Crystal & Space group & Theory & Result \\
\hline
Pd5CuSn6 & P-3m1 & SevenNet-l3i5 (machine-learned potential) & Voigt–Reuss–Hill shear modulus 14.01 GPa; Young's modulus (Voigt–Reuss–Hill average) 39.97 GPa; elastic stiffness coefficient c11 103.0 GPa; elastic stiffness coefficient c12 96.27 GPa; elastic stiffness coefficient c13 72.51 GPa; elastic stiffness coefficient c33 124.2 GPa \\
Mg7Ti & #225 & MACE-MPA-0 (machine-learned potential) & Voigt–Reuss–Hill shear modulus 17.87 GPa; Young's modulus (Voigt–Reuss–Hill average) 46.97 GPa; elastic stiffness coefficient c11 51.41 GPa; elastic stiffness coefficient c12 37.54 GPa; elastic stiffness coefficient c44 32.97 GPa; Poisson's ratio from the Hill-averaged bulk and shear moduli 0.314 \\